| formula | symmetry | system | method | remark | net magnetization [μB/atom] | expt. |
|---|---|---|---|---|---|---|
| LiRu2Mn | Fm-3m | - | PBEsol+SOC | not the ground state | 0.14 | - |
| normal spinel ferrous orthotitanate | - | - | r²SCAN+rVV10 | - | 1.14 | saturation moment per atom 0.029 μB (ulvöspinel, in a saturating field, approximate; weak net moment of a nominal antiferromagnet) |
| Ba2CoPtN | P4/mmm | - | HSE | - | 0.00 | - |
| HfTa2Mn3 | I4/mmm | I4/mmm order with 67% unlike pairs | GGA-PBEsol | doubtful: the cells may be in different spin or electronic states, so their differences needn't come from the stated change | 0.06 | - |
| Fe5Ni6Ga | C2/m | - | r²SCAN | - | 1.51 | - |
| Ni5Co2Fe | Cmmm | - | GGA-PBEsol | - | 1.13 | - |
| Au3Pt4Cr | I4/mmm | - | TM | - | 0.40 | - |
| ordered MnAl1.5Ga1.5 | C222 | - | r²SCAN | - | 0.50 | - |
| manganese monotelluride (MnTe) | P63/mmc | (0001) plane strained biaxially by +1% | DFT-LDA | - | 0.00 | - |
| C10H22MnN4O16P4 | P-1 | at a pressure of 2.5 GPa | HSEsol | - | 0.09 | - |
| corundum-type V2O3 | R-3c | +0.5% biaxial strain in the (11-20) plane | MS-B86bl | - | 0.80 | - |
| Ru2Co5 | C2/m | - | N12 | - | 0.30 | - |
| AlSnIr2Fe2Ti2 | P-4m2 | ε_[110] = -1%, uniaxial | SCAN+rVV10 | - | 0.13 | - |
| SnZnEr | P63/mmc | - | HSE | - | 1.01 | - |
| CrIrLu2O8 | Cmmm | - | r²SCAN | - | 0.25 | - |
| MoNa3O4 | I-42m | constrained to the Na3CrO4 lattice | GGA-PBEsol | - | 0.12 | - |
| AlCoRuW | Pmmm | - | GGA-PBEsol | - | 0.41 | - |
| Zn4Co3 | R-3m | constrained to the Ir3Zn4 lattice | GGA-PBEsol | doubtful: a control may not isolate what it is meant to, or may not be quite as described | 0.43 | - |
| C10H6Br2CuI4N2 | P-1 | - | HSE06+D3(BJ) | - | 0.04 | - |
| RhKF6 | R-3 | - | BEEF-vdW | - | 0.25 | - |
| NiMnCo2Fe6 | I4mm | I4mm-ordered, unlike-pair fraction 57% | GGA-PBEsol | - | 1.98 | - |
| ordered MnClBr0.5I0.5 | R3m | uniaxial [0001] strain of +1%, laterally clamped | rev-vdW-DF2 | - | 1.67 | - |
| HoSH | P-6m2 | - | PBEsol+SOC | - | 1.28 | - |
| Mn2CrSe4 | P-42m | - | HSE | doubtful | 1.14 | - |
| IrMnMoGe | F-43m | uniaxial [001] strain of +2%, laterally clamped | r²SCAN | doubtful | 0.52 | - |
| FeMn3Hf2 | R-3m | - | r²SCAN | - | 0.92 | - |
| CuAg3Co3Rh | P-4m2 | - | WC | - | 0.74 | - |
| Cr3NbHf2N6 | P3m1 | at 10 GPa | rMGGAC | doubtful | 0.18 | - |
| PtCo2Nb | P4/mmm | constrained to the VCo2Pt lattice | r²SCAN-L | - | 0.22 | - |
| titanium nickel stannide (TiNiSn) | F-43m | constrained to the ZrNiSn lattice | GGA-PBEsol | - | 0.00 | - |
| Au3Fe2Ge | P63/mmc | - | rev-vdW-DF2 | - | 1.00 | - |
| Fe2CrCSn | P4/mmm | (001) plane strained biaxially by +2% | MGGAC | - | 1.19 | - |